Calculated properties

Crystal & Symmetry & Method & Result \\
\hline
RbSrSb & Pnma & HSE & calculated lowest direct bandgap 2.01 eV; calculated band gap with SOC 1.92 eV; calculated E$_{g}$^dir (with SOC) 1.92 eV \\
CaO$_{4}$Ti$_{2}$ & Pnma & HSE & calculated lowest direct bandgap 2.30 eV \\
BaMo$_{6}$O$_{10}$ & Pnma & HSE & calculated lowest direct bandgap 0.81 eV \\
O$_{12}$P$_{3}$U$_{2}$ & Cc & HSE & calculated lowest direct bandgap 1.79 eV \\
C$_{12}$H$_{16}$NiS$_{8}$ & P1 & HSE & calculated lowest direct bandgap 0.34 eV; calculated band gap with SOC 0.34 eV; calculated E$_{g}$^dir (with SOC) 0.34 eV \\
Na2Pd(NO3)4 & P21/c & HSE & calculated lowest direct bandgap 3.93 eV; calculated band gap with SOC 3.91 eV \\
YCuTeS & R-3m & HSE & calculated lowest direct bandgap 2.18 eV; calculated band gap with SOC 1.72 eV; calculated E$_{g}$^dir (with SOC) 1.97 eV \\
BiCu$_{3}$Se$_{3}$ & R-3 & HSE & calculated lowest direct bandgap 1.37 eV; calculated band gap with SOC 0.64 eV; calculated E$_{g}$^dir (with SOC) 0.69 eV \\